Within r²SCAN shifted to the HSE06 gap, BaGePoO6 (space group P-6c2) is found to have an optical absorption edge at 1 μm⁻¹ (direct transitions only) of 3.47 eV, a theoretical absorption onset relative to the band gap of 0.47 eV, an optical absorption edge at 10 μm⁻¹ (direct transitions only) of 3.75 eV, a direct-transition absorption coefficient α(589 nm) of 0.00 per μm and a maximum theoretical PV efficiency for a 0.5-micrometer-thick absorber (direct absorption only) of 1.5 %.
Within r²SCAN+rVV10 shifted to the HSE06 gap, Rb3Dy2TmTe6 (space group #12) is found to have a refractive index along c* at a wavelength of 589 nm of 2.56, a refractive index for 589 nm light polarised parallel to the b-axis of 2.82 and a refractive index along the a axis at 589 nm of 2.82.